{"formula": "CaC2-type LaC2", "case": "r2SCAN structure", "xc": "HSE06 + Boltzmann transport with a constant mean free path", "remark": "not checked against measurements", "transverse orbital magnetoresistance Δρ/ρ at Bλ = 100 T nm (averaged over three axes) [%]": 0.90, "transverse orbital magnetoresistance Δρ/ρ at Bλ = 1000 T nm (averaged over three axes) [%]": 15, "longitudinal orbital MR ratio [ρ(B) − ρ(0)]/ρ(0) at Bℓ = 100 T nm, three-axis mean [%]": 0.16, "longitudinal orbital MR ratio [ρ(B) − ρ(0)]/ρ(0) at Bℓ = 1000 T nm, three-axis mean [%]": 3.4}
{"formula": "Mo2RuB2", "sg": "Pnnm, No. 58", "case": "r2SCAN structure, axes c < a < b", "xc": "LAK + Boltzmann transport with a constant mean free path", "remark": "not checked against measurements", "transverse orbital magnetoresistance Δρ/ρ at Bλ = 100 T nm (averaged over three axes) [%]": 3.9, "transverse orbital magnetoresistance Δρ/ρ at Bλ = 1000 T nm (averaged over three axes) [%]": 74, "longitudinal orbital MR ratio [ρ(B) − ρ(0)]/ρ(0) at Bℓ = 100 T nm, three-axis mean [%]": 2.2, "longitudinal orbital MR ratio [ρ(B) − ρ(0)]/ρ(0) at Bℓ = 1000 T nm, three-axis mean [%]": 30}
{"formula": "Lu2Ni2In", "sg": "Cmmm, No. 65", "case": "r2SCAN structure, axes c < a < b", "xc": "HSE06 + Boltzmann transport with a constant mean free path", "remark": "not checked against measurements", "transverse orbital magnetoresistance Δρ/ρ at Bλ = 100 T nm (averaged over three axes) [%]": 2.2, "transverse orbital magnetoresistance Δρ/ρ at Bλ = 1000 T nm (averaged over three axes) [%]": 48, "longitudinal orbital MR ratio [ρ(B) − ρ(0)]/ρ(0) at Bℓ = 100 T nm, three-axis mean [%]": 0.73, "longitudinal orbital MR ratio [ρ(B) − ρ(0)]/ρ(0) at Bℓ = 1000 T nm, three-axis mean [%]": 15}
{"formula": "La5Ru3Al2", "sg": "I2_13, No. 199", "case": "r2SCAN structure", "xc": "r2SCAN + Boltzmann transport with a constant mean free path", "remark": "not checked against measurements", "transverse orbital magnetoresistance Δρ/ρ at Bλ = 100 T nm (averaged over three axes) [%]": 2.6, "transverse orbital magnetoresistance Δρ/ρ at Bλ = 1000 T nm (averaged over three axes) [%]": 67, "longitudinal orbital MR ratio [ρ(B) − ρ(0)]/ρ(0) at Bℓ = 100 T nm, three-axis mean [%]": 1.4, "longitudinal orbital MR ratio [ρ(B) − ρ(0)]/ρ(0) at Bℓ = 1000 T nm, three-axis mean [%]": 24}
{"formula": "LuPt2Si", "sg": "Pnma, No. 62", "case": "r2SCAN structure, axes c < b < a", "xc": "HSE06 + Boltzmann transport with a constant mean free path", "remark": "not checked against measurements", "transverse orbital magnetoresistance Δρ/ρ at Bλ = 100 T nm (averaged over three axes) [%]": 1.9, "transverse orbital magnetoresistance Δρ/ρ at Bλ = 1000 T nm (averaged over three axes) [%]": 45, "longitudinal orbital MR ratio [ρ(B) − ρ(0)]/ρ(0) at Bℓ = 100 T nm, three-axis mean [%]": 1.4, "longitudinal orbital MR ratio [ρ(B) − ρ(0)]/ρ(0) at Bℓ = 1000 T nm, three-axis mean [%]": 35}
{"formula": "HgTaS2", "sg": "R-3m, No. 166", "case": "r2SCAN structure", "xc": "PBEsol + Boltzmann transport with a constant mean free path", "remark": "not checked against measurements; without dispersion, so weakly bound layers or chains may lie too far apart; the lattice has imaginary phonons at 295 K in one or more functionals", "transverse orbital magnetoresistance Δρ/ρ at Bλ = 100 T nm (averaged over three axes) [%]": 0.72, "transverse orbital magnetoresistance Δρ/ρ at Bλ = 1000 T nm (averaged over three axes) [%]": 27, "longitudinal orbital MR ratio [ρ(B) − ρ(0)]/ρ(0) at Bℓ = 100 T nm, three-axis mean [%]": 0.29, "longitudinal orbital MR ratio [ρ(B) − ρ(0)]/ρ(0) at Bℓ = 1000 T nm, three-axis mean [%]": 14}
{"formula": "IrIn3", "sg": "Pnma, No. 62", "case": "r2SCAN structure, axes c < a < b", "xc": "r2SCAN+SOC + Boltzmann transport with a constant mean free path", "remark": "not checked against measurements", "transverse orbital magnetoresistance Δρ/ρ at Bλ = 100 T nm (averaged over three axes) [%]": 3.9, "transverse orbital magnetoresistance Δρ/ρ at Bλ = 1000 T nm (averaged over three axes) [%]": 90, "longitudinal orbital MR ratio [ρ(B) − ρ(0)]/ρ(0) at Bℓ = 100 T nm, three-axis mean [%]": 1.8, "longitudinal orbital MR ratio [ρ(B) − ρ(0)]/ρ(0) at Bℓ = 1000 T nm, three-axis mean [%]": 30}
{"formula": "Pt2In3", "sg": "P-3m1, No. 164", "case": "r2SCAN structure", "xc": "LAK + Boltzmann transport with a constant mean free path", "remark": "not checked against measurements", "transverse orbital magnetoresistance Δρ/ρ at Bλ = 100 T nm (averaged over three axes) [%]": 0.87, "transverse orbital magnetoresistance Δρ/ρ at Bλ = 1000 T nm (averaged over three axes) [%]": 24, "longitudinal orbital MR ratio [ρ(B) − ρ(0)]/ρ(0) at Bℓ = 100 T nm, three-axis mean [%]": 0.41, "longitudinal orbital MR ratio [ρ(B) − ρ(0)]/ρ(0) at Bℓ = 1000 T nm, three-axis mean [%]": 9.5}
{"formula": "LaNiBN", "sg": "P4/nmm, No. 129", "case": "r2SCAN structure", "xc": "HSE06 + Boltzmann transport with a constant mean free path", "remark": "not checked against measurements", "transverse orbital magnetoresistance Δρ/ρ at Bλ = 100 T nm (averaged over three axes) [%]": 1.6, "transverse orbital magnetoresistance Δρ/ρ at Bλ = 1000 T nm (averaged over three axes) [%]": 32, "longitudinal orbital MR ratio [ρ(B) − ρ(0)]/ρ(0) at Bℓ = 100 T nm, three-axis mean [%]": 0.70, "longitudinal orbital MR ratio [ρ(B) − ρ(0)]/ρ(0) at Bℓ = 1000 T nm, three-axis mean [%]": 13}
{"formula": "CaPdCd", "sg": "Pnma, No. 62", "case": "r2SCAN structure, axes b < a < c", "xc": "PBEsol + Boltzmann transport with a constant mean free path", "remark": "not checked against measurements", "transverse orbital magnetoresistance Δρ/ρ at Bλ = 100 T nm (averaged over three axes) [%]": 3.4, "transverse orbital magnetoresistance Δρ/ρ at Bλ = 1000 T nm (averaged over three axes) [%]": 63, "longitudinal orbital MR ratio [ρ(B) − ρ(0)]/ρ(0) at Bℓ = 100 T nm, three-axis mean [%]": 1.8, "longitudinal orbital MR ratio [ρ(B) − ρ(0)]/ρ(0) at Bℓ = 1000 T nm, three-axis mean [%]": 26}
{"formula": "hcp Sr", "sg": "P63/mmc", "case": "r2SCAN structure", "xc": "r2SCAN + Boltzmann transport with a constant mean free path", "remark": "not checked against measurements", "transverse orbital magnetoresistance Δρ/ρ at Bλ = 100 T nm (averaged over three axes) [%]": 3.9, "transverse orbital magnetoresistance Δρ/ρ at Bλ = 1000 T nm (averaged over three axes) [%]": 90, "longitudinal orbital MR ratio [ρ(B) − ρ(0)]/ρ(0) at Bℓ = 100 T nm, three-axis mean [%]": 1.5, "longitudinal orbital MR ratio [ρ(B) − ρ(0)]/ρ(0) at Bℓ = 1000 T nm, three-axis mean [%]": 31}
{"formula": "Hf2GaSb3", "sg": "P-4m2, No. 115", "case": "r2SCAN structure", "xc": "HSE06 + Boltzmann transport with a constant mean free path", "remark": "not checked against measurements", "transverse orbital magnetoresistance Δρ/ρ at Bλ = 100 T nm (averaged over three axes) [%]": 0.99, "transverse orbital magnetoresistance Δρ/ρ at Bλ = 1000 T nm (averaged over three axes) [%]": 48, "longitudinal orbital MR ratio [ρ(B) − ρ(0)]/ρ(0) at Bℓ = 100 T nm, three-axis mean [%]": 0.32, "longitudinal orbital MR ratio [ρ(B) − ρ(0)]/ρ(0) at Bℓ = 1000 T nm, three-axis mean [%]": 13}
{"formula": "PtPb4", "sg": "P4/nbm", "case": "r2SCAN structure", "xc": "PBEsol + Boltzmann transport with a constant mean free path", "remark": "not checked against measurements", "transverse orbital magnetoresistance Δρ/ρ at Bλ = 100 T nm (averaged over three axes) [%]": 5.6, "transverse orbital magnetoresistance Δρ/ρ at Bλ = 1000 T nm (averaged over three axes) [%]": 100, "longitudinal orbital MR ratio [ρ(B) − ρ(0)]/ρ(0) at Bℓ = 100 T nm, three-axis mean [%]": 3.0, "longitudinal orbital MR ratio [ρ(B) − ρ(0)]/ρ(0) at Bℓ = 1000 T nm, three-axis mean [%]": 35}
{"formula": "PdAl2", "sg": "Fm-3m, No. 225", "case": "r2SCAN structure", "xc": "HSE06 + Boltzmann transport with a constant mean free path", "remark": "not checked against measurements", "transverse orbital magnetoresistance Δρ/ρ at Bλ = 100 T nm (averaged over three axes) [%]": 0.47, "transverse orbital magnetoresistance Δρ/ρ at Bλ = 1000 T nm (averaged over three axes) [%]": 16, "longitudinal orbital MR ratio [ρ(B) − ρ(0)]/ρ(0) at Bℓ = 100 T nm, three-axis mean [%]": 0.26, "longitudinal orbital MR ratio [ρ(B) − ρ(0)]/ρ(0) at Bℓ = 1000 T nm, three-axis mean [%]": 8.6}
{"formula": "Na2Tl", "sg": "C2221", "case": "r2SCAN structure, axes a < c < b", "xc": "LAK + Boltzmann transport with a constant mean free path", "remark": "not checked against measurements", "transverse orbital magnetoresistance Δρ/ρ at Bλ = 100 T nm (averaged over three axes) [%]": 5.7, "transverse orbital magnetoresistance Δρ/ρ at Bλ = 1000 T nm (averaged over three axes) [%]": 160, "longitudinal orbital MR ratio [ρ(B) − ρ(0)]/ρ(0) at Bℓ = 100 T nm, three-axis mean [%]": 2.0, "longitudinal orbital MR ratio [ρ(B) − ρ(0)]/ρ(0) at Bℓ = 1000 T nm, three-axis mean [%]": 22}
{"formula": "TaPd", "sg": "P4/nmm, No. 129", "case": "r2SCAN structure", "xc": "HSE06 + Boltzmann transport with a constant mean free path", "remark": "not checked against measurements", "transverse orbital magnetoresistance Δρ/ρ at Bλ = 100 T nm (averaged over three axes) [%]": 0.59, "transverse orbital magnetoresistance Δρ/ρ at Bλ = 1000 T nm (averaged over three axes) [%]": 23, "longitudinal orbital MR ratio [ρ(B) − ρ(0)]/ρ(0) at Bℓ = 100 T nm, three-axis mean [%]": 0.21, "longitudinal orbital MR ratio [ρ(B) − ρ(0)]/ρ(0) at Bℓ = 1000 T nm, three-axis mean [%]": 9.1}